{"compound": "Li3Ga2N3", "space_group": "P63mc", "method": "r2SCAN, without spin-orbit coupling, over all directions", "electron effective mass [m_0]": 0.25}
{"compound": "ordered CdTe0.5Se0.5", "space_group": "R3m", "method": "r2SCAN", "bulk modulus B [GPa]": 45}
{"compound": "PbCdI4", "space_group": "P21/c", "system": "(110)-oriented surface", "method": "r2SCAN+rVV10", "γ_surf [J/m²]": 0.19}
{"compound": "NaY7C4", "space_group": "P-6m2", "system": "non-spin-polarized", "method": "r2SCAN", "volume per atom [A^3/atom]": 23.5}
{"compound": "CsC6O3NH4", "space_group": "P21/c", "method": "r2SCAN", "bulk modulus B [GPa]": 13}
{"compound": "TiFeNi4Al2", "space_group": "P4/mmm", "method": "r2SCAN", "G-modulus [GPa]": 71, "modulus of elasticity in tension [GPa]": 187}
{"compound": "Sr8ZrTi6TeO24", "space_group": "P1", "method": "r2SCANh", "calculated band-gap energy (incl. SOC) [eV]": 2.20, "ρ_calc [g/cm^3]": 5.26, "E_compound − E_competing phases [meV/atom]": 56}
{"compound": "Sc4Hf3O12", "space_group": "P1", "system": "interstitial Cu atom (Cu_i)", "method": "r2SCAN, against HSE06's band edges", "position of the defect's donor level below E_CBM [eV]": 1.17, "deepest defect energy level (above the VBM or below the CBM, whichever is closer) [eV]": 2.40, "EA − EV [eV]": 4.84}